Simulation summary

Formula, Space group, Case, Functional, Remark, "Equilibrium Ea for Nb-vacancy-assisted diffusion from the ground-state site, Nb-rich [eV]", "Equilibrium Ea for Nb-vacancy-assisted diffusion from the ground-state site, N-rich [eV]"
diniobium nitride, "P-31m, #162", "K impurity, rich limits set by the pure elements or spontaneous vacancies, ignoring other compounds", optB86b-vdW on r2SCAN geometries, the same calculation in r2SCAN missed its lab check, 6.00, 4.43
N3 Nb4, "I4/mmm, #139", "V impurity, rich limits set by the pure elements or spontaneous vacancies, ignoring other compounds", RPBE on r2SCAN geometries, the same calculation in r2SCAN missed its lab check, 4.42, 3.05